Calculated properties

Crystal & Symmetry & Case & Theory & Remark & Result \\
\hline
o-hafnium(IV) oxide & Pca2$_{1}$ & titanium-on-hafnium substitution, charge -1, spin 1/2, about C1 symmetry, nucleus: Hf with 7 O at 2.05 to 2.29 Å, 3.37 Å from the atom with the most spin & r²SCAN on HSE06 geometries & hardly checked against measurements for such a metal; the electron may be partly the host's own; the isotropic part lacks core polarization & isotropic ¹⁷⁷Hf hyperfine coupling a 6.79 MHz; axial ¹⁷⁷Hf hyperfine coupling b (A∥ = a + 2b) -0.20 MHz \\
S vacancy with added H near the interface of h-BN on monolayer MoS$_{2}$ & - & 1.5 Å from interface 1, on the MoS$_{2}$ monolayer side & r²SCAN+rVV10 & one site in one model; the defect moves or rebonds away from this site; includes a wider rearrangement of the stack; not checked against measurements & binding energy (positive if bound) relative to a free H atom (charge 0 before and after) 2.70 eV; binding energy (positive if bound) relative to a free H atom (Fermi level at the VBM of monolayer MoS2) 3.30 eV; binding energy (positive if bound) relative to a free H atom (Fermi level at mid-gap of monolayer MoS2) 2.70 eV \\
HfF$_{4}$(100) with an extra HfF$_{4}$ formula unit & - & reaction Hf(OCH3)2* + 2 F* → HfF2(OCH3)2(g) at the added Hf atom (originally bonded to 6 F), cell area 1.52 nm² & HSE06-D3(BJ)//r²SCAN+rVV10 & not checked against measurements & desorption energy of the etch product 2.25 eV \\
MgZnO2 (Pmc21) with Ce on 12.5% of the Zn sites (2.6×10²¹ cm⁻³) & - & ordered alloy, periodic array of neutral dopants, at the undoped r2SCAN lattice, no spin-orbit coupling & HSE06 on r²SCAN geometries & this method missed its lab check & optical effective mass along a (undoped host with as many electrons in rigid bands) 0.567 m_e; optical effective mass along b (undoped host with as many electrons in rigid bands) 0.584 m_e; optical effective mass along c (undoped host with as many electrons in rigid bands) 0.574 m_e \\
isolated W adatom on Cu(100) with 25% Au in the top layer & - & - & r²SCAN+rVV10 & a lower site may have been missed; the adatom is metastable, as it's lower once it enters or rearranges the surface; the adatom is partly embedded, or the surface buckles under it; functionals disagree on its spin; the added element's arrangement is assumed & energy change on exchange with a surface atom -1.630 eV \\
reaction NiCpN* → NiN* + (Cp)* on Al-terminated NiAl(100) & - & - & harmonic transition-state theory on optB88-vdW//rev-vdW-DF2 & the same calculation in rev-vdW-DF2 missed its lab check on barriers; no saddle, and the path may rise further & log10 of the forward rate constant in s⁻¹ (200 °C) 10.0; log10 of the forward rate constant in s⁻¹ (300 °C) 10.5; log10 of the forward rate constant in s⁻¹ (400 °C) 10.9; log10 of the backward rate constant in s⁻¹ (300 °C, per site at unit coverages) 7.5 \\
bilayer of SnSSe (S-Sn-Se from the bottom) sliding from AbC AbC to AbC BcA stacking & - & atomic planes listed from the bottom, A/B/C for anions and a/b/c for cations & HSE06-D3(BJ) on r²SCAN+rVV10 geometries & not checked against measurements & change in the electrostatic potential step (vacuum above minus below) 35.0 mV; switchable 2D polarization (half the magnitude of the change in the vertical dipole per area) 0.155 pC/m \\
amorphous In-Ga-Zn oxide (In:Ga:Zn = 10:1:1) & - & O atom (neighbours In at 2.11 Å (which has 5 O), In at 2.20 Å (5 O), In at 2.21 Å (5 O), In at 2.30 Å (4 O); 2.7 Å from the defect) at an O vacancy (charge 0; the missing O was bonded to 4 In; nearest metals In at 1.5 Å, In at 1.9 Å, In at 2.4 Å, In at 2.6 Å and In at 3.7 Å), 1 eV broadening, energy scale calibrated to ZnO's measured peak & LAK with a full core hole on r²SCAN geometries & not checked against measurements; a learned potential made the glass; includes a lasting rearrangement of the glass & peak cross-section of the O K-edge absorption (1st of 2 peaks) 1.06 Mb; peak cross-section of the O K-edge absorption (2nd of 2 peaks) 0.68 Mb \\